Relaxed structures from a DFT study of the reaction N-H* + ZrCp(NMe2)3 → N-Zr(NMe2)3* + CpH (first ligand exchange) on β-Si3N4(0001) with 6.0 NH2 and 6.0 NH per nm²

They can include metastable forms, forms that only their symmetry keeps from distorting, and reference structures, such as a clean host or a free molecule. Many lattices were held, and may come from another functional. Learned potentials proposed many of the starting structures, and made any amorphous part.

A slab (11 C, 68 H, 72 N, 45 Si and 1 Zr atoms), relaxed in r2SCAN+rVV10 with the first 60 atoms held:
197
Lattice="13.1581 0 0 -6.5791 11.3953 0 0 0 30" pbc="T T F"
H 10.907 0.976 6
H 6.859 1.361 6
H 1.971 1.461 6
H 4.328 4.775 6
H 0.28 5.159 6
H 8.55 5.26 6
H -2.251 8.573 6
H 6.859 8.958 6
H 1.971 9.058 6
H 4.546 1.866 6.36
H -0.657 2.727 6.36
H 9.269 3.005 6.359
H -2.033 5.664 6.36
H 5.922 6.525 6.36
H 2.689 6.803 6.359
H 4.546 9.463 6.36
H -0.657 10.323 6.36
H -3.89 10.602 6.359
N 8.772 0 7.197
Si 10.487 0.212 7.197
Si 7.731 1.379 7.197
Si 1.52 2.207 7.197
N -0.203 2.392 7.197
N 4.609 2.426 7.197
N 8.752 2.779 7.197
N 2.193 3.798 7.197
Si 3.908 4.011 7.197
Si 1.152 5.177 7.197
Si 8.099 6.006 7.197
N -1.97 6.225 7.197
N 6.376 6.191 7.197
N 2.173 6.577 7.197
N -4.386 7.597 7.197
Si -2.672 7.809 7.197
Si 7.731 8.975 7.197
Si 1.52 9.804 7.197
N -0.203 9.989 7.197
N 4.609 10.023 7.197
N -4.406 10.375 7.197
N 4.386 0 8.649
N 10.985 1.02 8.649
N 1.97 1.372 8.649
N 6.783 1.406 8.649
Si 5.059 1.591 8.649
Si -1.152 2.42 8.649
Si 9.251 3.586 8.649
N -2.193 3.799 8.649
N 4.406 4.818 8.649
N 0.203 5.205 8.649
N 8.549 5.171 8.649
Si -1.52 5.389 8.649
Si 5.427 6.218 8.649
Si 2.672 7.384 8.649
N 4.386 7.597 8.649
N -2.173 8.617 8.649
N 1.97 8.969 8.649
N 6.782 9.003 8.649
Si 5.059 9.188 8.649
Si -1.152 10.017 8.649
Si -3.908 11.183 8.649
N 8.773 0 10.131
Si 10.492 0.2 10.1
Si 7.736 1.388 10.101
Si 1.505 2.206 10.099
N -0.221 2.386 10.095
N 4.617 2.413 10.092
N 8.767 2.787 10.103
N 2.191 3.797 10.126
Si 3.911 3.997 10.099
Si 1.161 5.19 10.1
Si 8.088 6.005 10.109
N -1.96 6.213 10.095
N 6.361 6.188 10.091
N 2.178 6.595 10.095
N -4.384 7.596 10.12
Si -2.666 7.799 10.101
Si 7.74 8.985 10.097
Si 1.504 9.805 10.103
N -0.22 9.989 10.095
N 4.619 10.013 10.097
N -4.398 10.388 10.092
N 4.4 4.806 11.548
Si 5.405 6.21 11.543
N 6.797 9.015 11.545
N 10.983 1.002 11.567
N 1.945 1.372 11.552
N 6.792 1.399 11.55
Si 5.073 1.582 11.55
Si -1.165 2.409 11.553
Si 9.249 3.608 11.561
N -2.185 3.802 11.64
N 0.221 5.216 11.555
N 8.533 5.181 11.571
Si -1.498 5.387 11.551
Si 2.665 7.41 11.555
N 4.382 7.604 11.638
N -2.164 8.596 11.555
N 1.949 8.982 11.562
Si 5.083 9.184 11.557
Si -1.164 10.004 11.558
Si -3.916 11.194 11.556
N -2.198 11.393 11.648
N -0.158 2.425 12.947
N 4.541 2.455 12.92
N 8.769 2.724 12.943
N 6.394 6.218 12.925
N -2.008 6.251 12.936
N 2.176 6.534 12.936
N -0.163 10.019 12.943
N 4.583 10.049 12.949
N -4.417 10.323 12.938
Si 10.459 0.193 13.01
Si 7.717 1.379 13.021
Si 1.548 2.208 13.015
Si 3.892 4.033 13.013
Si 1.152 5.173 13.017
Si 8.081 6.022 13.038
Si -2.684 7.822 13.018
Si 7.724 8.952 13.011
Si 1.529 9.803 13.032
N -4.38 7.592 13.132
N 8.762 0.009 13.196
N 2.187 3.8 13.177
H 4.112 1.82 13.595
H -0.446 3.176 13.581
H 2.93 6.492 13.624
H 6.053 6.898 13.607
H -3.662 10.274 13.625
H -0.511 10.689 13.63
H -2.258 5.619 13.69
H 4.24 9.413 13.669
H 8.813 3.325 13.766
H 12.053 1.232 14.224
N 2.113 1.369 14.41
N 6.683 1.375 14.393
H 10.63 1.946 14.414
H 5.967 2.09 14.414
N 4.323 4.93 14.421
N 0.156 5.102 14.424
N -2.259 8.708 14.434
N 6.746 8.823 14.412
N 2.098 8.981 14.434
N 11.07 1.022 14.47
N 8.371 5.226 14.516
H 1.824 0.412 14.56
H 5.289 5.189 14.563
H -0.457 5.88 14.625
H 1.802 8.026 14.58
H -1.282 8.918 14.59
H 6.195 9.596 14.766
H 7.715 4.561 14.898
H -2.073 3.745 14.987
H 9.152 5.343 15.148
H 7.218 8.351 15.172
H 7.098 1.241 15.302
H 2.13 1.897 15.271
H 3.882 4.632 15.281
H 0.613 4.776 15.266
H -2.715 8.399 15.283
H 2.07 9.515 15.293
H 8.936 2.238 15.744
C 10.612 3.715 15.963
H 0.194 2.536 16.188
H 8.113 0.06 16.258
C 9.562 2.846 16.394
H 5.461 8.329 16.505
Zr 11.069 0.813 16.83
H 7.558 9.612 16.839
H 3.921 9.122 16.855
C -2.283 4.619 17
H -1.515 5.385 16.994
N 5.585 10.406 16.992
C 4.977 9.093 17.132
C 0.295 2.605 17.281
H -5.696 11.316 17.305
C 1.564 11.27 17.337
C 6.972 10.346 17.416
H 0.232 3.674 17.538
H 1.122 10.271 17.496
H 1.305 2.244 17.554
C 9.209 3.239 17.715
H 7.475 0.604 17.83
N 2.92 11.324 17.813
N -0.739 1.849 17.934
C 10.019 4.317 18.081
H 5.046 8.735 18.174
H 8.44 2.781 18.325
H 7.054 10.046 18.476
H 10.014 4.816 19.042
H 2.642 9.793 19.244
C 3.057 10.81 19.156
C -0.665 1.929 19.371
H 4.114 10.754 19.438
H -0.765 2.972 19.709
H 11.681 1.362 19.835
H 0.291 1.537 19.756
H 9.12 0.047 19.898

A slab (11 C, 68 H, 72 N, 45 Si and 1 Zr atoms), relaxed in r2SCAN+rVV10 with the first 60 atoms held:
197
Lattice="13.1581 0 0 -6.5791 11.3953 0 0 0 30" pbc="T T F"
H 10.907 0.976 6
H 6.859 1.361 6
H 1.971 1.461 6
H 4.328 4.775 6
H 0.28 5.159 6
H 8.55 5.26 6
H -2.251 8.573 6
H 6.859 8.958 6
H 1.971 9.058 6
H 4.546 1.866 6.36
H -0.657 2.727 6.36
H 9.269 3.005 6.359
H -2.033 5.664 6.36
H 5.922 6.525 6.36
H 2.689 6.803 6.359
H 4.546 9.463 6.36
H -0.657 10.323 6.36
H -3.89 10.602 6.359
N 8.772 0 7.197
Si 10.487 0.212 7.197
Si 7.731 1.379 7.197
Si 1.52 2.207 7.197
N -0.203 2.392 7.197
N 4.609 2.426 7.197
N 8.752 2.779 7.197
N 2.193 3.798 7.197
Si 3.908 4.011 7.197
Si 1.152 5.177 7.197
Si 8.099 6.006 7.197
N -1.97 6.225 7.197
N 6.376 6.191 7.197
N 2.173 6.577 7.197
N -4.386 7.597 7.197
Si -2.672 7.809 7.197
Si 7.731 8.975 7.197
Si 1.52 9.804 7.197
N -0.203 9.989 7.197
N 4.609 10.023 7.197
N -4.406 10.375 7.197
N 4.386 0 8.649
N 10.985 1.02 8.649
N 1.97 1.372 8.649
N 6.783 1.406 8.649
Si 5.059 1.591 8.649
Si -1.152 2.42 8.649
Si 9.251 3.586 8.649
N -2.193 3.799 8.649
N 4.406 4.818 8.649
N 0.203 5.205 8.649
N 8.549 5.171 8.649
Si -1.52 5.389 8.649
Si 5.427 6.218 8.649
Si 2.672 7.384 8.649
N 4.386 7.597 8.649
N -2.173 8.617 8.649
N 1.97 8.969 8.649
N 6.782 9.003 8.649
Si 5.059 9.188 8.649
Si -1.152 10.017 8.649
Si -3.908 11.183 8.649
N 8.774 0.002 10.14
Si 10.497 0.204 10.119
Si 7.739 1.39 10.103
Si 1.502 2.206 10.1
N -0.224 2.388 10.098
N 4.619 2.413 10.091
N 8.765 2.789 10.095
N 2.19 3.797 10.13
Si 3.912 3.997 10.099
Si 1.159 5.19 10.101
Si 8.085 6.005 10.098
N -1.962 6.21 10.095
N 6.362 6.187 10.089
N 2.177 6.592 10.093
N -4.384 7.595 10.127
Si -2.663 7.798 10.102
Si 7.74 8.986 10.096
Si 1.507 9.807 10.104
N -0.218 9.992 10.094
N 4.617 10.013 10.093
N -4.395 10.388 10.091
Si 5.408 6.21 11.543
N 6.793 9.016 11.54
N 4.387 0.001 11.644
N 10.997 0.99 11.594
N 1.943 1.373 11.552
N 6.801 1.431 11.561
Si 5.077 1.587 11.552
Si -1.164 2.399 11.563
Si 9.254 3.597 11.554
N -2.188 3.796 11.649
N 4.408 4.802 11.55
N 0.216 5.22 11.557
N 8.528 5.166 11.55
Si -1.504 5.384 11.554
Si 2.667 7.406 11.552
N 4.383 7.597 11.628
N -2.16 8.597 11.557
N 1.948 8.976 11.56
Si 5.073 9.183 11.551
Si -1.159 10.007 11.558
Si -3.911 11.198 11.553
N 4.534 2.451 12.92
N 8.787 2.712 12.942
N -2.026 6.243 12.938
N 6.408 6.232 12.922
N 2.186 6.521 12.932
N -0.151 10.031 12.939
N 4.557 10.025 12.934
N -4.408 10.317 12.929
Si 7.733 1.362 13.026
Si 1.544 2.208 13.016
N -0.155 2.441 12.951
Si 3.893 4.031 13.013
Si 1.15 5.168 13.013
Si 8.099 6.014 12.996
Si -2.686 7.82 13.016
Si 7.718 8.958 13
Si 1.545 9.807 13.03
Si 10.502 0.207 13.091
N 8.78 0.002 13.221
N 2.19 3.801 13.186
N 8.769 7.593 13.159
H 4.094 1.814 13.588
H 9.549 2.67 13.618
H -0.458 3.18 13.59
H -2.458 5.611 13.614
H 2.946 6.474 13.612
H 6.08 6.933 13.589
H 4.216 9.383 13.649
H -3.652 10.263 13.613
H -0.493 10.711 13.621
H 11.968 1.377 14.291
N 2.127 1.355 14.396
N 6.673 1.37 14.386
H 5.964 2.093 14.366
N 4.342 4.928 14.419
N 0.142 5.118 14.423
N 8.606 5.166 14.413
N -2.247 8.721 14.421
N 6.729 8.841 14.399
N 2.092 8.949 14.425
H 1.821 0.4 14.531
N 11.055 0.964 14.547
H 8.293 4.203 14.46
H 5.321 5.156 14.534
H -0.53 5.872 14.507
H 1.788 7.99 14.527
H -1.269 8.942 14.555
H 6.139 9.612 14.688
H 7.244 8.496 15.198
H 7.094 1.298 15.299
H 2.13 1.874 15.262
H 3.932 4.596 15.283
H 0.662 4.998 15.284
H 8.355 5.653 15.266
H -2.686 8.42 15.282
H 2.017 9.458 15.295
H 8.428 0.177 15.901
H 0.302 2.774 16.021
H 9.087 2.814 16.109
H -1.652 4.014 16.184
H -2.902 5.204 16.167
Zr 11.219 0.571 16.616
H 5.588 8.142 16.616
C 10.638 4.361 16.76
C 9.59 3.311 16.931
H 4.049 8.95 16.924
H 7.694 9.445 16.884
N 5.719 10.227 17.028
H 1.136 10.424 17.042
C 1.702 11.37 16.97
C 0.412 2.645 17.103
C 5.101 8.927 17.216
H 1.425 2.243 17.301
H -5.573 11.162 17.292
H 7.622 0.763 17.384
C 7.105 10.192 17.443
N -0.615 1.781 17.626
H 0.376 3.646 17.565
N 2.976 11.293 17.631
C -2.19 4.755 18.158
C 9.341 3.154 18.252
H 5.157 8.608 18.272
H -1.45 5.501 18.42
H 7.202 9.924 18.51
H 8.623 2.47 18.69
C 10.197 4.052 19.013
H 2.355 9.833 19.022
C 2.878 10.803 18.982
C -0.487 1.61 19.058
H 0.477 1.149 19.33
H 11.875 0.964 19.446
H 3.873 10.653 19.41
H 8.904 0.1 19.641
H -0.562 2.571 19.586
H 10.204 4.126 20.094

A slab (11 C, 68 H, 72 N, 45 Si and 1 Zr atoms), relaxed in r2SCAN+rVV10 with the first 60 atoms held:
197
Lattice="13.1581 0 0 -6.5791 11.3953 0 0 0 30" pbc="T T F"
H 10.907 0.976 6
H 6.859 1.361 6
H 1.971 1.461 6
H 4.328 4.775 6
H 0.28 5.159 6
H 8.55 5.26 6
H -2.251 8.573 6
H 6.859 8.958 6
H 1.971 9.058 6
H 4.546 1.866 6.36
H -0.657 2.727 6.36
H 9.269 3.005 6.359
H -2.033 5.664 6.36
H 5.922 6.525 6.36
H 2.689 6.803 6.359
H 4.546 9.463 6.36
H -0.657 10.323 6.36
H -3.89 10.602 6.359
N 8.772 0 7.197
Si 10.487 0.212 7.197
Si 7.731 1.379 7.197
Si 1.52 2.207 7.197
N -0.203 2.392 7.197
N 4.609 2.426 7.197
N 8.752 2.779 7.197
N 2.193 3.798 7.197
Si 3.908 4.011 7.197
Si 1.152 5.177 7.197
Si 8.099 6.006 7.197
N -1.97 6.225 7.197
N 6.376 6.191 7.197
N 2.173 6.577 7.197
N -4.386 7.597 7.197
Si -2.672 7.809 7.197
Si 7.731 8.975 7.197
Si 1.52 9.804 7.197
N -0.203 9.989 7.197
N 4.609 10.023 7.197
N -4.406 10.375 7.197
N 4.386 0 8.649
N 10.985 1.02 8.649
N 1.97 1.372 8.649
N 6.783 1.406 8.649
Si 5.059 1.591 8.649
Si -1.152 2.42 8.649
Si 9.251 3.586 8.649
N -2.193 3.799 8.649
N 4.406 4.818 8.649
N 0.203 5.205 8.649
N 8.549 5.171 8.649
Si -1.52 5.389 8.649
Si 5.427 6.218 8.649
Si 2.672 7.384 8.649
N 4.386 7.597 8.649
N -2.173 8.617 8.649
N 1.97 8.969 8.649
N 6.782 9.003 8.649
Si 5.059 9.188 8.649
Si -1.152 10.017 8.649
Si -3.908 11.183 8.649
N 8.773 0 10.131
Si 10.492 0.2 10.1
Si 7.736 1.388 10.101
Si 1.505 2.207 10.1
N -0.221 2.386 10.095
N 4.618 2.413 10.092
N 8.767 2.787 10.103
N 2.19 3.797 10.126
Si 3.911 3.997 10.099
Si 1.161 5.19 10.1
Si 8.088 6.005 10.109
N -1.961 6.213 10.095
N 6.361 6.188 10.091
N 2.178 6.595 10.095
N -4.384 7.596 10.119
Si -2.666 7.799 10.101
Si 7.74 8.985 10.097
Si 1.503 9.805 10.103
N -0.22 9.989 10.095
N 4.619 10.014 10.097
N -4.398 10.388 10.092
N 4.4 4.807 11.548
Si 5.405 6.211 11.543
N 6.797 9.016 11.545
N 10.982 1.002 11.566
N 1.945 1.373 11.553
N 6.792 1.398 11.551
Si 5.073 1.583 11.55
Si -1.166 2.41 11.552
Si 9.248 3.609 11.56
N -2.185 3.803 11.64
N 0.22 5.217 11.555
N 8.534 5.182 11.571
Si -1.498 5.388 11.551
Si 2.666 7.41 11.554
N 4.382 7.605 11.637
N -2.164 8.596 11.555
N 1.949 8.982 11.561
Si 5.083 9.185 11.557
Si -1.164 10.005 11.558
Si -3.916 11.195 11.556
N -2.198 11.393 11.648
N -0.16 2.426 12.947
N 4.542 2.455 12.919
N 8.768 2.724 12.943
N 6.394 6.218 12.924
N -2.008 6.252 12.936
N 2.177 6.533 12.935
N -0.163 10.018 12.944
N 4.583 10.05 12.949
N -4.418 10.324 12.938
Si 10.458 0.193 13.01
Si 7.716 1.379 13.023
Si 1.547 2.209 13.015
Si 3.892 4.034 13.013
Si 1.152 5.174 13.017
Si 8.081 6.022 13.038
Si -2.685 7.822 13.017
Si 7.723 8.952 13.01
Si 1.529 9.802 13.032
N -4.38 7.593 13.132
N 8.762 0.009 13.197
N 2.187 3.801 13.177
H 4.111 1.821 13.595
H -0.447 3.179 13.579
H 2.932 6.49 13.621
H 6.052 6.896 13.607
H -3.664 10.275 13.625
H -0.512 10.686 13.632
H -2.261 5.62 13.689
H 4.238 9.413 13.668
H 8.822 3.322 13.768
H 12.053 1.239 14.219
N 2.111 1.371 14.411
N 6.683 1.377 14.395
H 10.626 1.945 14.416
H 5.966 2.091 14.415
N 4.323 4.93 14.421
N 0.156 5.104 14.423
N -2.261 8.71 14.433
N 6.745 8.824 14.412
N 2.1 8.977 14.431
N 11.071 1.024 14.468
N 8.37 5.227 14.516
H 1.822 0.414 14.56
H 5.289 5.187 14.566
H -0.459 5.88 14.623
H 1.807 8.02 14.57
H -1.284 8.914 14.597
H 6.194 9.598 14.765
H 7.72 4.553 14.893
H -2.067 3.747 14.992
H 9.151 5.345 15.149
H 7.216 8.352 15.173
H 7.093 1.238 15.306
H 2.122 1.899 15.272
H 3.879 4.635 15.281
H 0.611 4.779 15.267
H -2.728 8.411 15.28
H 2.066 9.505 15.292
H 8.94 2.236 15.741
C 10.614 3.715 15.966
H 8.184 0.05 16.189
H 0.193 2.577 16.186
C 9.564 2.843 16.393
H 5.491 8.335 16.517
Zr 11.079 0.815 16.826
H 3.946 9.123 16.849
H 7.584 9.642 16.817
C -2.283 4.615 17.007
H -1.514 5.381 17.005
N 5.604 10.413 16.999
C 4.999 9.099 17.136
C 0.304 2.621 17.278
H -5.686 11.33 17.333
C 1.593 11.254 17.268
H 1.151 10.251 17.404
C 6.993 10.353 17.418
H 1.315 2.254 17.536
H 0.245 3.685 17.561
H 7.48 0.581 17.737
C 9.207 3.234 17.713
N 2.93 11.315 17.795
N -0.724 1.851 17.924
C 10.016 4.311 18.084
H 5.059 8.744 18.18
H 8.435 2.776 18.32
H 7.08 10.022 18.467
H 10.006 4.808 19.047
C 3.024 10.804 19.143
H 2.609 9.786 19.219
C -0.628 1.888 19.362
H 4.071 10.751 19.459
H 0.333 1.484 19.721
H -0.722 2.92 19.733
H 11.725 1.307 19.82
H 9.062 0.041 19.866

A slab (11 C, 68 H, 72 N, 45 Si and 1 Zr atoms), relaxed in r2SCAN+rVV10 with the first 60 atoms held:
197
Lattice="13.1581 0 0 -6.5791 11.3953 0 0 0 30" pbc="T T F"
H 10.907 0.976 6
H 6.859 1.361 6
H 1.971 1.461 6
H 4.328 4.775 6
H 0.28 5.159 6
H 8.55 5.26 6
H -2.251 8.573 6
H 6.859 8.958 6
H 1.971 9.058 6
H 4.546 1.866 6.36
H -0.657 2.727 6.36
H 9.269 3.005 6.359
H -2.033 5.664 6.36
H 5.922 6.525 6.36
H 2.689 6.803 6.359
H 4.546 9.463 6.36
H -0.657 10.323 6.36
H -3.89 10.602 6.359
N 8.772 0 7.197
Si 10.487 0.212 7.197
Si 7.731 1.379 7.197
Si 1.52 2.207 7.197
N -0.203 2.392 7.197
N 4.609 2.426 7.197
N 8.752 2.779 7.197
N 2.193 3.798 7.197
Si 3.908 4.011 7.197
Si 1.152 5.177 7.197
Si 8.099 6.006 7.197
N -1.97 6.225 7.197
N 6.376 6.191 7.197
N 2.173 6.577 7.197
N -4.386 7.597 7.197
Si -2.672 7.809 7.197
Si 7.731 8.975 7.197
Si 1.52 9.804 7.197
N -0.203 9.989 7.197
N 4.609 10.023 7.197
N -4.406 10.375 7.197
N 4.386 0 8.649
N 10.985 1.02 8.649
N 1.97 1.372 8.649
N 6.783 1.406 8.649
Si 5.059 1.591 8.649
Si -1.152 2.42 8.649
Si 9.251 3.586 8.649
N -2.193 3.799 8.649
N 4.406 4.818 8.649
N 0.203 5.205 8.649
N 8.549 5.171 8.649
Si -1.52 5.389 8.649
Si 5.427 6.218 8.649
Si 2.672 7.384 8.649
N 4.386 7.597 8.649
N -2.173 8.617 8.649
N 1.97 8.969 8.649
N 6.782 9.003 8.649
Si 5.059 9.188 8.649
Si -1.152 10.017 8.649
Si -3.908 11.183 8.649
N 8.774 -0.001 10.124
Si 10.492 0.2 10.1
Si 7.737 1.387 10.099
Si 1.505 2.207 10.1
N -0.222 2.385 10.097
N 4.618 2.414 10.093
N 8.766 2.788 10.103
N 2.192 3.797 10.125
Si 3.912 3.998 10.099
Si 1.161 5.189 10.1
Si 8.088 6.006 10.108
N -1.961 6.211 10.096
N 6.361 6.189 10.092
N 2.18 6.593 10.094
N -4.385 7.597 10.118
Si -2.667 7.798 10.1
Si 7.74 8.986 10.098
Si 1.504 9.806 10.1
N -0.219 9.989 10.092
N 4.621 10.014 10.099
N -4.398 10.389 10.093
N 6.793 1.391 11.545
N 4.403 4.807 11.549
Si 5.407 6.212 11.545
N 6.799 9.019 11.549
N 4.382 0.001 11.646
N 10.98 1.002 11.568
N 1.949 1.376 11.553
Si 5.078 1.585 11.552
Si -1.165 2.407 11.556
Si 9.244 3.609 11.563
N -2.188 3.8 11.647
N 0.221 5.213 11.555
N 8.535 5.185 11.571
Si -1.498 5.385 11.553
Si 2.667 7.409 11.553
N 4.384 7.606 11.641
N -2.167 8.597 11.551
N 1.95 8.979 11.555
Si 5.084 9.188 11.561
Si -1.168 10.005 11.551
Si -3.914 11.198 11.555
N 4.572 2.461 12.93
N 8.743 2.731 12.945
N 6.398 6.221 12.928
N -2.005 6.254 12.937
N 2.174 6.537 12.935
N -0.169 10.01 12.935
N -4.414 10.331 12.938
Si 10.453 0.194 13.012
Si 7.713 1.37 13.017
Si 1.55 2.208 13.016
N -0.157 2.419 12.95
Si 3.901 4.032 13.016
Si 1.158 5.171 13.014
Si 8.086 6.029 13.035
Si -2.681 7.825 13.016
Si 7.73 8.96 13.012
Si 1.522 9.8 13.019
N 4.588 10.053 12.957
N -4.377 7.599 13.13
N 8.758 0.002 13.171
N 2.195 3.799 13.172
H 4.158 1.828 13.616
H -0.444 3.169 13.584
H 2.925 6.501 13.626
H 6.056 6.901 13.609
H -3.661 10.286 13.627
H -0.519 10.678 13.622
H -2.243 5.626 13.699
H 4.238 9.416 13.674
H 8.78 3.341 13.763
H 11.998 1.255 14.283
N 6.723 1.306 14.417
N 2.119 1.38 14.417
H 10.56 1.959 14.387
N 4.321 4.939 14.422
N 0.169 5.094 14.423
N -2.254 8.71 14.433
N 6.758 8.846 14.422
N 2.075 8.99 14.432
N 11.008 1.042 14.48
N 8.387 5.229 14.51
H 1.823 0.427 14.58
H 6.033 2.019 14.596
H 5.286 5.196 14.572
H -0.447 5.866 14.639
H 1.767 8.041 14.596
H -1.275 8.905 14.594
H 6.201 9.625 14.75
H 7.713 4.6 14.919
H -1.984 3.707 14.963
H 9.173 5.352 15.134
H 7.225 8.389 15.194
H 7.122 0.919 15.259
H 2.138 1.919 15.271
H 0.615 4.742 15.26
H 3.865 4.66 15.28
H -2.716 8.399 15.279
H 2.036 9.546 15.277
H 8.898 2.423 15.744
C 10.704 3.74 15.939
H 5.012 8.446 16.131
H 0.217 2.319 16.361
C 9.574 2.985 16.387
H 3.55 9.281 16.67
Zr 10.919 0.868 16.873
C -2.121 4.657 16.945
H -1.287 5.349 16.924
C 4.606 9.122 16.898
H 7.217 9.437 16.993
N 5.311 10.391 16.978
H 7.72 1.24 17.078
C 0.264 2.404 17.456
C 6.625 10.178 17.555
H 0.699 10.984 17.585
H -5.959 11.105 17.585
H 0.296 3.481 17.69
C 9.242 3.466 17.685
C 7.895 0.472 17.833
H 1.215 1.951 17.79
N 9.297 0.136 17.934
H 4.659 8.584 17.86
C 10.144 4.479 18.022
N -0.874 1.768 18.064
H 8.43 3.111 18.306
H 6.551 9.792 18.587
H 7.505 0.871 18.784
H 10.173 5.01 18.965
H 2.364 9.719 18.989
C 2.928 10.663 19.078
H 3.985 10.412 19.192
C -0.876 1.864 19.503
H -0.902 2.916 19.825
H 0.02 1.396 19.943
H 11.399 1.37 19.919
H 2.593 11.152 20.007

A slab (11 C, 68 H, 72 N, 45 Si and 1 Zr atoms), relaxed in r2SCAN+rVV10 with the first 60 atoms held:
197
Lattice="13.1581 0 0 -6.5791 11.3953 0 0 0 30" pbc="T T F"
H 10.907 0.976 6
H 6.859 1.361 6
H 1.971 1.461 6
H 4.328 4.775 6
H 0.28 5.159 6
H 8.55 5.26 6
H -2.251 8.573 6
H 6.859 8.958 6
H 1.971 9.058 6
H 4.546 1.866 6.36
H -0.657 2.727 6.36
H 9.269 3.005 6.359
H -2.033 5.664 6.36
H 5.922 6.525 6.36
H 2.689 6.803 6.359
H 4.546 9.463 6.36
H -0.657 10.323 6.36
H -3.89 10.602 6.359
N 8.772 0 7.197
Si 10.487 0.212 7.197
Si 7.731 1.379 7.197
Si 1.52 2.207 7.197
N -0.203 2.392 7.197
N 4.609 2.426 7.197
N 8.752 2.779 7.197
N 2.193 3.798 7.197
Si 3.908 4.011 7.197
Si 1.152 5.177 7.197
Si 8.099 6.006 7.197
N -1.97 6.225 7.197
N 6.376 6.191 7.197
N 2.173 6.577 7.197
N -4.386 7.597 7.197
Si -2.672 7.809 7.197
Si 7.731 8.975 7.197
Si 1.52 9.804 7.197
N -0.203 9.989 7.197
N 4.609 10.023 7.197
N -4.406 10.375 7.197
N 4.386 0 8.649
N 10.985 1.02 8.649
N 1.97 1.372 8.649
N 6.783 1.406 8.649
Si 5.059 1.591 8.649
Si -1.152 2.42 8.649
Si 9.251 3.586 8.649
N -2.193 3.799 8.649
N 4.406 4.818 8.649
N 0.203 5.205 8.649
N 8.549 5.171 8.649
Si -1.52 5.389 8.649
Si 5.427 6.218 8.649
Si 2.672 7.384 8.649
N 4.386 7.597 8.649
N -2.173 8.617 8.649
N 1.97 8.969 8.649
N 6.782 9.003 8.649
Si 5.059 9.188 8.649
Si -1.152 10.017 8.649
Si -3.908 11.183 8.649
Si 10.495 0.201 10.108
Si 7.738 1.384 10.101
Si 1.503 2.209 10.099
N -0.224 2.386 10.098
N 4.623 2.416 10.094
N 8.763 2.788 10.1
N 2.193 3.798 10.126
Si 3.915 3.998 10.101
Si 1.162 5.19 10.099
Si 8.087 6.01 10.1
N -1.961 6.21 10.095
N 6.361 6.191 10.093
N 2.182 6.592 10.093
N -4.385 7.599 10.121
Si -2.665 7.797 10.099
Si 7.739 8.988 10.099
Si 1.506 9.805 10.101
N -0.218 9.99 10.089
N 4.622 10.012 10.101
N -4.399 10.39 10.092
N 2.196 11.393 10.127
N 1.952 1.379 11.549
N -2.163 8.6 11.549
Si -1.167 10.012 11.545
Si -3.911 11.204 11.549
N 4.384 0.006 11.637
N 10.98 0.996 11.578
N 6.8 1.396 11.553
Si 5.083 1.588 11.554
Si -1.167 2.401 11.562
Si 9.244 3.608 11.555
N 4.411 4.803 11.553
N 0.219 5.212 11.552
N 8.54 5.187 11.557
Si -1.499 5.384 11.553
Si 5.412 6.211 11.55
Si 2.669 7.405 11.553
N 4.387 7.603 11.646
N 1.948 8.974 11.555
N 6.802 9.017 11.554
Si 5.083 9.188 11.565
N -2.191 3.798 11.656
N -0.151 2.42 12.942
N 4.577 2.457 12.936
N 8.726 2.733 12.93
N 6.415 6.222 12.932
N -2.004 6.255 12.936
N 2.18 6.516 12.926
N -0.17 10.03 12.923
N -4.404 10.336 12.932
Si 10.468 0.199 13.047
Si 7.719 1.357 13.027
Si 1.548 2.205 13.015
Si 3.905 4.027 13.018
Si 1.154 5.157 13.01
Si 8.107 6.032 13.01
Si -2.671 7.831 13.014
Si 7.736 8.97 13.015
Si 1.519 9.796 13.021
N 4.586 10.048 12.96
N 2.199 3.794 13.174
N -4.371 7.605 13.151
N 2.185 11.387 13.187
H 4.158 1.822 13.617
H -0.456 3.133 13.607
H -2.362 5.617 13.643
H 2.928 6.487 13.621
H 6.072 6.898 13.617
H -3.656 10.305 13.625
H -0.522 10.691 13.614
H 4.26 9.408 13.683
H 9.013 3.208 13.778
H 12.018 1.147 14.415
N 6.742 1.309 14.44
N 2.121 1.381 14.418
N 4.33 4.93 14.426
N 0.157 5.085 14.423
N 8.59 5.204 14.445
N -2.237 8.721 14.426
N 2.002 8.916 14.413
N 6.777 8.884 14.436
N 11.01 1.003 14.53
H 10.629 1.944 14.467
H 1.678 7.961 14.481
H 1.793 0.442 14.6
H 6.045 2.017 14.615
H 5.301 5.166 14.576
H -0.476 5.856 14.594
H -1.26 8.919 14.587
H 6.249 9.694 14.74
H 7.982 4.495 14.833
H -1.965 3.635 15.202
H 8.955 5.766 15.201
H 7.274 8.49 15.224
H 7.151 0.93 15.281
H 2.121 1.942 15.26
H 3.879 4.636 15.282
H 0.653 4.829 15.268
H -2.71 8.448 15.277
H 1.928 9.399 15.297
H 8.728 2.579 15.791
H 4.69 8.92 15.807
H 3.61 10.309 15.803
C 10.758 3.477 16.181
C 4.305 9.744 16.428
C 9.462 2.96 16.49
H 0.698 1.247 16.734
N 5.345 10.623 16.923
H 6.828 9.117 17.111
H 3.723 9.28 17.246
Zr 11.106 1.147 17.316
C -1.81 3.902 17.385
H -0.815 4.318 17.489
H 7.872 0.789 17.552
H 1.104 2.73 17.641
C 0.819 1.662 17.744
C 6.293 9.871 17.714
C 9.274 3.104 17.88
H 1.682 1.142 18.195
H 7.034 10.53 18.167
H 1.279 10.581 18.306
C 8.229 0.22 18.416
H 8.399 2.805 18.439
C 10.437 3.664 18.434
N 9.664 0.249 18.505
N -0.39 1.482 18.502
H 5.805 9.307 18.529
H 7.736 0.637 19.314
H 10.613 3.851 19.484
H 3.249 9.767 19.498
C 3.553 10.822 19.602
H 4.643 10.851 19.677
C -0.301 2.02 19.831
H -0.1 3.109 19.831
H 0.511 1.542 20.404
H 11.925 1.854 20.378
H 3.146 11.178 20.564
